| crystal | symmetry | method | heat of formation [eV per atom] |
|---|---|---|---|
| Fe5Ge3Mn | P-31m | r²SCAN | 0.01 |
| Rb4BaOF4 | I4/m | r²SCAN | -2.67 |
| Ag2Al2SeTe3 | C2 | HSEsol | -0.53 |
| Cu3InTe4 | P-4m2 | r2SCAN+rVV10 | -0.17 |